Computed values

compound	symmetry	functional	net spin moment [μ_B/atom]
Hf3TiFe2	Amm2	rMS-RPBEl	0.18